Ge3N8Si3 (P-6, #174) / PBE / static dielectric constant 9.1
spinel MgGa2O4 (Fd-3m), at 3 GPa / PBEsol / static dielectric constant 9.8 [experimental value: MgGa2O4 (spinel, Fd-3m) at ambient pressure: static permittivity = 9.3 (maximum value among ceramics)]
KNbS3 (R3m, #160) / PBEsol / static dielectric constant 37.8
Ga2O6Zn3 (R3m, #160) / PBE (remark: doubtful) / static dielectric constant 13.3
AlN, ε_[0001] = +2%, uniaxial / BLYP / static dielectric constant 8.8 [experimental value: unstrained AlN (wurtzite, P63mc): static permittivity = 9.14 (average)]
F6PRb (R-3, #148) / r²SCAN / static dielectric constant 4.5
InLuN3Sc (Imm2, #44) / PBEsol / static dielectric constant 46.1
Zr4Co4Sb3P (P-43m) / PBE (remark: doubtful) / static dielectric constant 28.7
Cu3TaTe4 (P-43m, #215) / PBE / static dielectric constant 9.3
Cd3S4Zn (P-43m, #215) / PBE (remark: doubtful) / static dielectric constant 10.2
BrIKRb (P4/mmm, #123), (001) biaxial strain, ε = +3.6% / PBE / static dielectric constant 9.1
HInO2 (Pmn21, #31) / PBEsol / static dielectric constant 13.0
Cs3RbPt2Cl12 (P-4m2) / r²SCAN / static dielectric constant 5.2
C2HfSi (P3m1, #156) / PBE (remark: doubtful) / static dielectric constant 16.6
ferruccite (NaBF4) (Cmcm), +1% biaxial strain in the (001) plane / PBE / static dielectric constant 5.0
O3SrTi (R3m, #160) / PBEsol / static dielectric constant 405.0 [experimental value: O3SrTi (cubic, Pm-3m): static permittivity = 310]
K5RbS6 (Amm2, #38) / PBE / static dielectric constant 6.1
4H-CSi (P63mc, #186), shear strain of +2.4% between the [11-20] and [1-100] directions / PBEsol / static dielectric constant 10.6 [experimental value: unstrained CSi (4H, P63mc): static permittivity = 9.7 (300 K)]
cubic perovskite F3KMg (Pm-3m, #221), (001)-plane biaxial strain: +3.6%, cell clamped out of plane / PBE / static dielectric constant 9.1 [experimental value: unstrained F3KMg (Pm-3m): static permittivity = 5.98]
WMoO4 (Cm) / PBE+D3(BJ) / static dielectric constant 11.0
SSeZn2 (P3m1, #156), (0001) biaxial strain, ε = -2.4% / PBEsol / static dielectric constant 9.4
AlGa3O6 (R3, #146) / PBEsol / static dielectric constant 13.8
AlAs2Ga2P (P3m1, #156), (0001) biaxial strain, ε = +1% / r2SCAN+D3(BJ)-ATM / static dielectric constant 11.8
O4Pb3Zn (P4mm, #99), ε_[100] = -0.5%, uniaxial / PBE+D3(BJ) / static dielectric constant 16.0